Computed values

| Compound | Space group | Functional | Result |
|---|---|---|---|
| cubic thallium dodecahydro-closo-dodecaborate | No. 202 | r²SCAN + SOC | spin-splitting energy ΔE (VB) 0.00 meV; valence-band linear Rashba/Dresselhaus spin-splitting coefficient 0.00 eV Å; spin-orbit-induced spin splitting in the conduction band 0.00 meV; conduction-band spin-splitting constant α 0.00 eV Å |
| 18R-zinc sulphide | - | r²SCAN + SOC | spin-splitting energy ΔE (VB) 0.00 meV; spin-orbit-induced spin splitting in the conduction band 0.00 meV |
| cubic Na2PtH6 | No. 225 | r²SCAN + SOC | spin-splitting energy ΔE (VB) 0.00 meV; valence-band linear Rashba/Dresselhaus spin-splitting coefficient 0.00 eV Å; spin-orbit-induced spin splitting in the conduction band 0.00 meV; conduction-band spin-splitting constant α 0.00 eV Å |
| tetragonal ADA | No. 122 | r²SCAN + SOC | spin-splitting energy ΔE (VB) 10 meV; spin-orbit-induced spin splitting in the conduction band 0.00 meV |
| triclinic C10H13ClN4O3 | No. 2 | r²SCAN + SOC | spin-splitting energy ΔE (VB) 0.00 meV; valence-band linear Rashba/Dresselhaus spin-splitting coefficient 0.00 eV Å; spin-orbit-induced spin splitting in the conduction band 0.00 meV; conduction-band spin-splitting constant α 0.00 eV Å |
| monoclinic CeBr2Cl6 | No. 15 | r²SCAN + SOC | spin-splitting energy ΔE (VB) 0.00 meV; valence-band linear Rashba/Dresselhaus spin-splitting coefficient 0.00 eV Å; spin-orbit-induced spin splitting in the conduction band 0.00 meV; conduction-band spin-splitting constant α 0.00 eV Å |
| orthorhombic K2PbGeO4 | No. 31 | r²SCAN + SOC | spin-splitting energy ΔE (VB) 3 meV; spin-orbit-induced spin splitting in the conduction band 200 meV |
| C8H12N2O6 | P21 | r²SCAN + SOC | spin-splitting energy ΔE (VB) 0.00 meV; spin-orbit-induced spin splitting in the conduction band 0.00 meV |
| C10H7F2MnO2 | P-1 | r²SCAN + SOC | spin-splitting energy ΔE (VB) 0.00 meV; valence-band linear Rashba/Dresselhaus spin-splitting coefficient 0.00 eV Å; spin-orbit-induced spin splitting in the conduction band 0.00 meV; conduction-band spin-splitting constant α 0.00 eV Å |
| Ba3Al2Sb4 | Pnma | r²SCAN + SOC | spin-splitting energy ΔE (VB) 0.00 meV; valence-band linear Rashba/Dresselhaus spin-splitting coefficient 0.00 eV Å; spin-orbit-induced spin splitting in the conduction band 0.00 meV; conduction-band spin-splitting constant α 0.00 eV Å |
| monoclinic Na3AsSO3·7H2O | No. 4 | r²SCAN + SOC | spin-splitting energy ΔE (VB) 3 meV; spin-orbit-induced spin splitting in the conduction band 0.00 meV |
| C7H6F2 | P21/c | r²SCAN + SOC | spin-splitting energy ΔE (VB) 0.00 meV; valence-band linear Rashba/Dresselhaus spin-splitting coefficient 0.00 eV Å; spin-orbit-induced spin splitting in the conduction band 0.00 meV; conduction-band spin-splitting constant α 0.00 eV Å |
| monoclinic C14H14CdN4S2 | No. 14 | r²SCAN + SOC | spin-splitting energy ΔE (VB) 0.00 meV; valence-band linear Rashba/Dresselhaus spin-splitting coefficient 0.00 eV Å; spin-orbit-induced spin splitting in the conduction band 0.00 meV; conduction-band spin-splitting constant α 0.00 eV Å |
| rhombohedral LiAgPa2S6 | No. 146 | r²SCAN + SOC | spin-splitting energy ΔE (VB) 22 meV; spin-orbit-induced spin splitting in the conduction band 18 meV; conduction-band spin-splitting constant α 0.18 eV Å |
| monoclinic SrCeBr6 | No. 15 | r²SCAN + SOC | spin-splitting energy ΔE (VB) 0.00 meV; valence-band linear Rashba/Dresselhaus spin-splitting coefficient 0.00 eV Å; spin-orbit-induced spin splitting in the conduction band 0.00 meV; conduction-band spin-splitting constant α 0.00 eV Å |
| monoclinic C14H12Cl4Sn | No. 15 | r²SCAN + SOC | spin-splitting energy ΔE (VB) 0.00 meV; valence-band linear Rashba/Dresselhaus spin-splitting coefficient 0.00 eV Å; spin-orbit-induced spin splitting in the conduction band 0.00 meV; conduction-band spin-splitting constant α 0.00 eV Å |